Simulation summary

intermetallic Sc₅AgAl₄ (#123)
functional: r²SCAN
width of hyperbolic range: 0.00 eV
mean interband ε2 from 800 to 2500 nm: 29

VRuB₂ (vanadium ruthenium boride) (#26)
functional: r²SCAN
nearest neighbours (B–B): 1.76 Å
nearest neighbours (V–B): 2.24 Å
nearest neighbours (Ru–B): 2.26 Å

RbCu₂(SO₄)₂(OH)·H₂O (#8)
functional: r²SCAN
formation energy: -1.3 eV per atom

Bi2CdO6 (P321)
functional: r²SCAN
mean Bader basin volume (Bi): 12.8 Å³
mean Bader basin volume (Cd): 14.6 Å³
mean Bader basin volume (O): 14.1 Å³

GdAuSe₂ (gadolinium gold selenide) (#113)
functional: r²SCAN
electrons per atom (filled shells, Gd 5d): 1.9
electrons per atom (filled shells, Gd 4f): 7.1
band centre from the valence band top (filled shells, Gd 4f): -5.05 eV
electrons per atom (filled shells, Au 5d): 9.7
band centre from the valence band top (filled shells, Au 5d): -3.45 eV
electrons per atom (filled shells, Se 4p): 4.6

Cl4 O3 U2 (#12)
functional: HSE
calculated band gap: 3.4 eV

PdAu2Zn8 (Imm2)
functional: r²SCAN
mean Bader charge (Pd): -0.75 e
mean Bader charge (Au): -0.92 e
mean Bader charge (Zn): 0.32 e

Ba1 Bi1 La1 O6 Sr1 (#7)
functional: r²SCAN
distance to the next valence band: 0.00 eV